DFT results

crystal & symmetry & case & functional & electron work function [eV] & observed \\
\hline
4H-Ge (0001) surface & P6₃/mmc & outermost layer Ge, subsurface Ge, pattern: 1 of 2 that end so & DFT (r2SCAN) & 4.76 & Ge (cubic, Fd-3m): work function 4.8 eV (300 K) \\